Calculated properties

aqueous species Zn(C₂H₄NO₂)₃⁻, distorted octahedral, singlet, ligand bound by 3 amine N and 3 carboxyl O; ligand, in any protonation state: glycinate / B3LYP-D4/C-PCM with no outer waters / distance from the most positive H to its bonded N atom: 1.021 Å / vibrational zero-point energy: 549.1 kJ mol⁻¹ / coordination number of the Zn center: 6
single interstitial Pt atom in a-Ti₄₇N₃₃O₂₀, optimized from starting points in the largest free-volume pockets, avg. over sites / r2SCAN (remark: a learned potential made the glass) / q_Bader(Pt) at the lowest-barrier saddle point: -0.96 e / V_Bader(Pt) at the lowest-barrier saddle point: 24.8 Å3 / atomic magnetic moment of Pt at the saddle of the minimum-barrier hop: 0 μ_B / shortest interatomic distance to Pt at the saddle point of the minimum-barrier jump: 2.27 Å
a-InGaZnO (In:Ga:Zn = 1:2:1), In atom (bonded to 5 O; 2.94 Å from the defect) at an O vacancy holding two H (charge +2; as one H on metal and a hydroxyl; the missing O was bonded to 1 In, 1 Ga and 1 Zn; nearest metals Zn at 1.9 Å, Ga at 2.1 Å, In at 2.9 Å, Ga at 3.3 Å and Ga at 3.3 Å) / LAK on r2SCAN geometries (remark: such values missed their lab check, which had only other elements; a learned potential made the glass) / ¹¹⁵In nuclear quadrupole coupling constant (C_Q): 156 MHz
isolated Mo adatom on graphene under 1.5% biaxial tensile strain / r2SCAN+rVV10 (remark: functionals disagree on its spin) / shortest distance to an C atom at the most stable adsorption site: 2.45 Å / adatom height at the lowest-energy site, relative to the outermost atom of the clean surface: 2.50 Å / QTAIM (Bader) charge at the minimum-energy site: 0.31 e / adatom spin moment magnitude (Hirshfeld) at the preferred adsorption site: 5.27 μ_B
ZnTe (F-43m), Sn on Zn's site, net spin 0 μB at charge +2 and 1 μB at charge +1 / HSE06 + one-dimensional multiphonon theory (remark: other routes probably dominate; depends on where the coupling is taken; such values missed their lab check badly, and real capture can be far faster) / hole capture cross section by direct multiphonon emission at 300 K for the defect in charge state +1: 2.5e-21 cm² / hole capture cross section by direct multiphonon emission at 150 K for the defect in charge state +1: 2.5e-23 cm² / hole capture cross section by direct multiphonon emission at 450 K for the defect in charge state +1: 2e-20 cm² / direct multiphonon hole capture coefficient at 300 K for the defect in charge state +1: 3.4e-14 cm³/s / Ea of the hole-capture cross-section σp(T) around 300 K (initial charge state q = +1): 0.15 eV
rhombohedral Bi₂Se₃, Ti interstitial defect / DD-RSH-CAM (remark: a lower state may be missing; spin-orbit coupling matters here, and is left out; less sure for a partly filled d or f shell; this method missed its lab check) / (3+/2+) thermodynamic transition level above the valence band edge: 0.67 eV / (3+/2+) thermodynamic transition level below the conduction band edge: 0.08 eV
the reaction SiHCl3* → SiHCl2* + Cl* on Ni-terminated δ-Ni2Si(100) (axes b < a < c) precovered with 13.4 Si per nm², 1.05 nm² cell / harmonic transition-state theory on optB88-vdW//rev-vdW-DF2 (remark: the same calculation in rev-vdW-DF2 missed its lab check on clean surfaces' barriers; the surface itself rearranges) / lg(k_rev/s⁻¹) at 300 °C, site-normalised, unit coverages: -3.6
beta-Ga₂O₃, Ag incorporated on the Ga sublattice, net charge -2, at the Ga lattice position having 6 O atoms 1.94 to 2.07 Å away / r2SCAN (remark: such values missed their lab check, which had only other elements) / initial-state EB(defective) − EB(pristine) for Ga 2p, averaged over 2 atoms 3.0 Å from the defect center: -0.70 eV / mean Ga 2p BE shift vs. defect-free bulk in the initial-state approximation (2 atoms 3.1 Å from the defect centre, lower-valued of 2 groups at this distance): -0.91 eV / Ga 2p BE shift vs. defect-free bulk in the initial-state approximation (single atom 3.1 Å from the defect centre, higher-valued of 2 environments at this distance): -0.69 eV / initial-state EB(defective) − EB(pristine) for Ga 2p, averaged over 2 atoms 3.3 Å from the defect center: -0.85 eV
N substituting for O at the (100) twin boundary in monoclinic HfO₂, substituting on the most open O site, charge -1, one solute atom per 1.10 nm² / r2SCAN (remark: not checked against measurements; no finite-size charge correction) / solute binding energy relative to a substitutional site in bulk HfO₂, negative if bound: 0.52 eV
amorphous In-Ga-Zn oxide (In:Ga:Zn = 3:2:1), Ga atom (bonded to 5 O at 1.87 to 2.01 Å), defect-free, quenched sample 5 / r2SCAN with semicore states (remark: such values missed their lab check; a learned potential made the glass) / ⁷¹Ga quadrupolar coupling constant C_Q: -12.3 MHz
hexagonal vanadium nitride (VN) (P6̄m2), Re diffusion by exchange with a vacancy, substitutional on the V site, paired with a V vacancy, chemical potentials limited by the elemental phases or spontaneous vacancy formation, competing compounds neglected / optB86b-vdW on r2SCAN geometries (remark: the same calculation in r2SCAN missed its lab check; diffusion in real samples may be far faster) / Q with thermal equilibrium vacancies (V-rich limit): 7.17 eV / Q with thermal equilibrium vacancies (N-rich limit): 4.44 eV
Si(110) covered with hydrogen except at the reacting site, band of the rock of CH3 bonded to Ge (2 modes per cell) at the reacting site before the step CH3* + H* → CH4(g) (at two bonded surface atoms (Ge-CH3 and Ge-H)), simulation cell of 1.3 nm² / PBEsol (remark: not checked against measurements; rough, from few k-points) / total in-plane IR intensity per cell (both components added): 220 km/mol
amorphous ternary oxide containing gallium and zinc in a mole ratio of 2 to 1, Zn atom (bonded to 4 O; 3.57 Å from the defect) at an O vacancy holding one H (charge -1; as H on metal; the missing O was bonded to 3 Ga; nearest metals Ga at 1.5 Å, Ga at 1.7 Å, Ga at 2.1 Å, Zn at 3.6 Å and Ga at 3.6 Å) / r2SCAN (remark: such values missed their lab check; a learned potential made the glass; metals trap two of the electrons) / ⁶⁷Zn quadrupolar coupling constant C_Q: 17.1 MHz / asymmetry parameter of the nuclear quadrupole interaction: 0.43
oxidative attack of HO₂⁻ on the Si–Si bond of the SiF₃–SiH(SiH₃)₂ cluster model of Si in water, multistep oxidation in 1 M etchant with 3 extra explicit solvent waters / r2SCAN-D4/SMD//B3LYP-D4 (remark: this method missed its lab check; the change with temperature is unreliable; another path, with a much lower barrier, may be taken instead) / log10 of the pseudo-first-order Eyring rate constant per bond in s⁻¹ at 80 °C and 1 mol/L etchant: 8.6
first transition state in the aqueous cleavage of the Si-N bond of SiCl(OH)2-NHSiH3 (a cluster model of nitride with leftover Cl) by HF2⁻, 3 further explicit waters, etchant at 1 mol/L, associative path; at this point: Si-F forms / B3LYP-D4/C-PCM / internuclear distance of the scissile Si–N bond to the leaving group: 1.823 Å / imaginary frequency magnitude: 197 1/cm / internuclear distance of the nascent Si–F bond: 2.353 Å / entering group–reaction centre–leaving group angle: 76 degrees
alpha-Al2O3 (R-3c), Cd on Al's site, charge 0, spin 1/2, about C1 symmetry, nucleus: O with 3 Al at 1.83 to 1.97 Å and 1 Cd at 2.03 Å, 4.11 Å from the atom with the most spin / r2SCAN on HSE06 geometries / ¹⁷O quadrupolar coupling constant CQ: -4.09 MHz / net unpaired spin inside the atomic Voronoi polyhedron: 0.209 electrons